DFT results

transition-state theory with Eckart tunneling on CCSD(T)//ωB97X-D3(BJ) run on gas-phase reaction of Ru(CO)₄ with H₂O giving the oxidative-addition product RuH(OH)(CO)₄ (remark: the same calculation in ωB97M-V missed its lab check on rates; may be far slower at low pressure; its basis overbinds saddles with such heavy atoms, so the barrier is probably too low) finished: log₁₀ of the rate coefficient in cm³ molecule⁻¹ s⁻¹ at 100 °C in the high-pressure limit = -24.4, log₁₀ of the rate coefficient in cm³ molecule⁻¹ s⁻¹ at 200 °C in the high-pressure limit = -22.2, log₁₀ of the rate coefficient in cm³ molecule⁻¹ s⁻¹ at 300 °C in the high-pressure limit = -20.6, log₁₀ of the rate coefficient in cm³ molecule⁻¹ s⁻¹ at 400 °C in the high-pressure limit = -19.4
LAK on r²SCAN geometries run on amorphous InGaZnO₄, O atom (bonded to 2 Ga and 2 Zn; to 1 Ga and 3 Zn without the defect; 3.64 Å from the defect) at interstitial H (charge -1; as a hydroxyl; nearest metals Zn at 2.4 Å, Ga at 2.5 Å, Ga at 2.5 Å, In at 2.7 Å and Zn at 3.2 Å) (remark: such values missed their lab check; a learned potential made the glass; metals trap two of the electrons, and in HSE06 such forms are almost never as stable as charge +1; includes a lasting rearrangement of the glass; the sign means little, as η is near 1) finished: ¹⁷O QCC (C_Q) = 3.08 MHz
PBEsol on HSE06 geometries run on cubic In₂O₃, magnesium-vacancy pair (Mg_In–V_O), charge +2, spin 1/2, on the In site with 6 O at a mean 2.19 Å, about C1 symmetry finished: integrated spin density summed over all In sites = -0.01 electrons, integrated spin density summed over all Mg sites = -0.01 electrons, integrated spin density summed over all O sites = 1.02 electrons
optB88-vdW//rev-vdW-DF2 run on reaction Sc(Me-amd)3(g) + 3 Al(CH3CH(CH2)CH3)3(g) → Al3Sc(s) + 9/2 CH3CH(CH3)CH3(g) + 9/2 CH3C(CH2)CH3(g) + 3 CH3CHNCH3(g) + 3 HCN(g) + 3/2 H2(g), Me-amd: N,N'-dimethylacetamidinate (remark: this method missed its lab check, putting depositions too far uphill) finished: ΔE_elec of reaction = 8.61 eV, free energy change of the reaction at 200 °C, 1 bar of each gas = -1.19 eV, free energy change of the reaction at 300 °C, 1 bar of each gas = -3.02 eV, free energy change of the reaction at 400 °C, 1 bar of each gas = -4.84 eV
rev-vdW-DF2 run on a-SiO₂ (4.1 OH/nm²), band of the antisymmetric Si-H stretch of SiH3 bonded to O (one mode per cell) at the reacting site before the step O-H* + O-SiH3* → (O)2SiH2* + H2 (earlier: SiH3(NiPr2) binds at O-H and loses NiPr2 as HNiPr2), 1.5 nm² cell (remark: such values missed their lab check in r2SCAN+rVV10; one small patch, and a learned potential made the glass) finished: harmonic normal-mode frequency = 2195 cm-1
HSE06 (partly with r²SCAN force constants) + T-matrix and Boltzmann transport run on GaAs, sodium in an interstitial position (Naᵢ), charge +1, no free-carrier scattering, 1e20 defects/cm³, 300 K, relaxation-time approximation (remark: the same calculation in r2SCAN missed its lab check on dopants that give free carriers; the defect's scattering is probably a little low) finished: phonon frequency at 50% thermal conductivity accumulation = 1.5 THz, MFP at the 50% point of the phonon thermal conductivity accumulation function = 300 nm
vdW-DF2 run on BuSH adsorbed on bare θ-TaN(0001), ending in Ta, coverage 1.12 per nm², intact (remark: the same calculation in r2SCAN+rVV10 missed its lab check; the surface is metastable, as it has a lower form; at best metastable, as a reacted form is lower in r2SCAN+rVV10) finished: adsorption energy, defined as E(adsorbate/surface) − E(surface) − E(free adsorbate) = -1.46 eV
HSE06 run on Si, vacancy-vacancy pair (V_Si–V_Si), net spin 0 μB at charge 0 and 1 μB at charge -1 (remark: may be a broken-symmetry spin state; the spin is unsure; such values missed their lab check) finished: free-to-bound emission linewidth at 0 K (electron capture in charge state 0) = 0.09 eV, luminescence band width at 0 K for capture of a hole by the defect with charge -1 = 0.12 eV
transition-state theory on rev-vdW-DF2//r²SCAN+rVV10 run on clean Ru(0001) surface, methoxo(methyl)bis(methylcyclopentadienyl)hafnium adsorbed on a full inhibitor layer of (dimethylamino)trimethylsilane (bound by SiMe3(NMe2) → SiC5H14N* + ½ H2; 1.9 per nm²), less one molecule per cell,, 1.57 nm² cell, gas at 10 Pa (remark: not checked against measurements; with estimated vibrations) finished: log₁₀ of the equilibrium fractional surface coverage of the undissociated molecule at 250 °C, reactions excluded = -5.6
ωB97M-V//ωB97X-D3(BJ) run on gas-phase fragmentation [CFBrI₂]⁺ (rearranged structure) → [CBrI₂]⁺ + F (remark: not checked against measurements) finished: D(0 K) = 2.64 eV
rev-vdW-DF2//r²SCAN+rVV10 run on hydroxylated monoclinic HfO₂(-111) slab with surface densities of 2.3 terminal OH, 2.3 bridging OH and 2.3 H₂O per nm², etch step HCl(g) → Cl (on 1 Hf) + H (on 1 O) (HCl splitting its H-Cl bond, starting over Hf and O), 1.31 nm² cell (remark: not checked against measurements) finished: energy change from the separated reactants to the product = -1.32 eV, relative energy of the most energetically favourable product found for the same dissociation (separated reactants taken as zero, bonding possibly unlike that in the equation) = -1.41 eV
PBE0-D3(BJ)//ωB97X-D3(BJ) run on gas-phase dissociative ionization e⁻ + SnCl3(dmae) → SnCl3⁺ + dmae + 2 e⁻, dmae: 2-dimethylaminoethoxo (remark: not checked against measurements) finished: Eth (thermochemical, 0 K) = 12.12 eV
LDA run on perovskite polymorph of KNbO₃, (001) film at +3% biaxial strain, space group Amm2, pseudocubic axes a ≤ b (remark: the same calculation in PBEsol on the r2SCAN+rVV10 structure missed its lab check) finished: a-axis high-frequency permittivity ε∞ = 4.97, electronic dielectric constant ε∞ along b = 4.97, electronic (ion-clamped) permittivity along c = 5.66
r²SCAN with semicore states run on In-Ga-Zn oxide (amorphous, 2:1:1 metal atomic ratio), In atom (bonded to 5 O at 2.07 to 2.16 Å), defect-free, quenched sample 6 (remark: such values missed their lab check, which had only other elements; a learned potential made the glass) finished: ¹¹⁵In NQCC (C_Q) = 217 MHz
harmonic transition-state theory on r²SCAN+rVV10//rev-vdW-DF2 run on H elimination from cyclo[CH₂CH₂CHCHCH]* on Rh(111) to give CpH* + H* (remark: the same calculation in rev-vdW-DF2 missed its lab check on barriers; the saddle is mainly another motion than the bond's breaking; the slab's lower magnetic state isn't used) finished: base-10 logarithm of the forward reaction rate constant in s⁻¹ at 200 °C = 8.8, base-10 logarithm of the forward reaction rate constant in s⁻¹ at 300 °C = 9.4, base-10 logarithm of the forward reaction rate constant in s⁻¹ at 400 °C = 9.9, common logarithm of the rate constant of the back reaction in s⁻¹ per site, at 300 °C and unit coverages = 4.8
rev-vdW-DF2 on r²SCAN+rVV10 geometries run on a-Si:H with 10 at.% H (H₁₂Si₁₀₈ model), reaction Si-Si + H2 → Si-H + H-Si of one molecule with one Si-Si bond, at one 2.43 Å bond picked for a low product, with the attacked Si bonded to 4 Si, and the leaving Si to 4 Si at angles of 62°, 91° and 119° to the bond (remark: not checked against measurements; a learned potential made the glass; some cells of the glass have a lower form) finished: ΔE(free molecule + empty glass → pre-reaction complex) = 0.25 eV
PBE0-D3(BJ) run on gas-phase reaction MoO(NEt2)4 → MoO(NEt2)3 + NEt2 (remark: not checked against measurements) finished: DH_298 (bond dissociation enthalpy) = 133.2 kJ/mol, reaction entropy change at 298 K, 1 bar = 251 J/(mol K)
RPBE on rev-vdW-DF2 geometries run on one Mo atom on free-standing monolayer 1H-TaS2 with O in place of one S of the upper face (remark: not checked against measurements) finished: penetration barrier through the sheet from the most stable site = 2.79 eV
HISS run on β-Si₃N₄ (space group P6₃/m, No. 176), nitrogen-site oxygen (O_N), on the N site with 3 Si neighbours at a mean 1.74 Å, net spin 1 μB at charge -2 and 0 μB at charge -3, in a metastable form at charge -3 (remark: it has rearranged away from the named sites; one charge is never the lowest (negative U); such values missed their lab check) finished: relaxation energy in charge state -2, from the equilibrium geometry of charge state -3 = 1.23 eV, mean number of phonons emitted (Huang–Rhys factor) on relaxing in charge state -2 from the charge -3 geometry = 22, energy of the effective phonon mode at charge -2, 1D configuration coordinate for the -2/-3 transition = 51 meV, relaxation energy in charge state -3, from the equilibrium geometry of charge state -2 = 1.26 eV, mean number of phonons emitted (Huang–Rhys factor) on relaxing in charge state -3 from the charge -2 geometry = 20, energy of the effective phonon mode at charge -3, 1D configuration coordinate for the -2/-3 transition = 59 meV
rev-vdW-DF2 on r²SCAN+rVV10 geometries run on one Mo atom on free-standing graphene with a six-atom hole (one ring) whose 6 rim atoms each carry one H (remark: the same calculation in r2SCAN+rVV10 missed its lab check; a lower state that displaces an atom of the sheet isn't counted) finished: binding energy at the most stable site, relative to the free atom (positive = bound) = 0.92 eV, lowest-energy-site energy with respect to an adatom on the pristine monolayer = -0.56 eV
HSE06 ΔSCF on r²SCAN+rVV10 geometries run on hydroxylated α-Al₂O₃(0001) surface with 15.3 bridging OH groups per nm², C atom (in C6H17HfN2O; bonded to 3 H and N; one of 2 alike) of the adsorbed product of the step O-Hf(NEtMe)3* + H2O → O-Hf(NEtMe)2(OH)* + HNEtMe (earlier: Hf(NEtMe)4 binds at O-H and loses NEtMe as HNEtMe), coverage 0.73 per nm² (remark: not checked against measurements; the product may have lower forms) finished: C 1s core-electron binding energy (CEBE) relative to that of C with 3 H and one N as bonded neighbors in the free TEMAH molecule = -1.27 eV
r²SCAN with HSE06 band edges run on macedonite (PbTiO₃), titanium-site antimony (Sb_Ti) (remark: this method missed its lab check) finished: max. stable charge state q = 1 e, lowest stable charge state = -1 e
harmonic transition-state theory on optB88-vdW//rev-vdW-DF2 run on reaction tmeda* + O* → CH3N(CH3)CH2CHN(CH3)CH3* + OH* on Co(0001), tmeda: tetramethylethylenediamine (remark: the same calculation in rev-vdW-DF2 missed its lab check on barriers; a lower path, on which other bonds change too, may exist) finished: lg(kf/s⁻¹) at 200 °C, site-normalised, unit coverages = -1.5, lg(kf/s⁻¹) at 300 °C, site-normalised, unit coverages = 1.0, lg(kf/s⁻¹) at 400 °C, site-normalised, unit coverages = 2.8, common logarithm of the rate constant of the back reaction in s⁻¹ per site, at 300 °C and unit coverages = 1.9
LC-ωPBE-D3(BJ)/SMD//B3LYP-D4 with no outer waters run on aqueous conversion of [MnCl(OH)(H2O)4] (octahedral, sextet) to [MnCl(OH)(H2O)3] (trigonal bipyramidal, sextet), balanced by liquid water (remark: not checked against measurements; a structure keeps a stray imaginary mode) finished: standard free energy change ΔG° at 25 °C = -20.7 kJ/mol